Calculated properties

PET-OMAD-S (machine-learned potential) predicts that Ni3Au2Cd3 (Pmmm) (+0.8% biaxial strain in the (001) plane) has an elastic strain energy of 0.945 meV/atom and a half-trace of the in-plane stress tensor (compression negative) of 1.206 GPa.

rVV10 gives NbWS4 (P-6m2) (at the lattice parameters of NbWSe4) an elastic stiffness constant C33 of 9.73 GPa and an elastic stiffness constant C44 of 5.66 GPa.